{"compound": "monoclinic Pd1 Pt3 Si4", "space_group": "Pm", "system": "+0.75% biaxial strain parallel to (010)", "method": "PET-OMAD-S (machine-learned potential)", "energy relative to the unstrained structure [meV atom⁻¹]": 0.887, "average of the two in-plane principal stresses (tension taken as positive) [GPa]": 1.312}
{"compound": "monoclinic Ge1 Hf2 O8 Zr1", "space_group": "P2", "method": "PBE", "calculated VBM–CBM gap [eV]": 3.7}
{"compound": "Zr2HfO6", "space_group": "Immm", "method": "PBEsol", "ΔE_f [eV per atom]": -3.6}
{"compound": "Ba2ZrTiO6", "space_group": "Amm2", "system": "-0.5% uniaxial strain along [100]", "method": "PBE", "electron effective mass [mₑ]": 0.73}